clean GaP(001) (2×4) surface reconstructed with mixed dimers, reaction AsH2C(CH3)3(g) → AsHC(CH3)3* + H* (dissociative adsorption; AsHC(CH3)3 goes to the Ga atom and H to the P atom) at the two atoms of one dimer (bare Ga and bare P), computational cell spanning 2.36 nm^2
functional: r²SCAN+rVV10
remark: charges from the smooth valence density
Bader atomic charge on the reacting Ga centre at the saddle point: 0.40 e
Bader atomic charge on the reacting P centre at the saddle point: -0.72 e
Bader atomic charge on the reacting As centre at the saddle point: 0.33 e
Bader atomic charge on the reacting H centre at the saddle point: 0.02 e

GaF3(01-12) surface at a six-coordinate site, ligand transfer F* + TiCl4 → Cl* + TiFCl3, which hands Cl to a top Ga atom (originally bonded to 6 F), in-plane supercell area: 2.01 nm2
functional: r²SCAN+rVV10
remark: the saddle covers only part of the step; the saddle may be that of another motion
QTAIM charge of the reacting Ga atom in the transition state: 2.20 e
QTAIM charge of the reacting F atom in the transition state: -0.66 e
QTAIM charge of the reacting Ti atom in the transition state: 2.13 e
QTAIM charge of the reacting Cl atom in the transition state: -0.56 e